First-principles data

crystal & system & theory & DOS near E$_{F}$ (about ±0.2 eV) [states/eV per atom] & spin polarisation in the vicinity of the Fermi level [%] & largest atomic spin magnetic moment [μB] \\
\hline
Fe$_{5}$Co$_{6}$Al & film with its surfaces parallel to the (001) planes, around 12 Å thick, {110} surface in the parent cubic setting, substitutional Ir on the outermost Co sites & PBEsol & 0.611 & -29.48 & 2.911 \\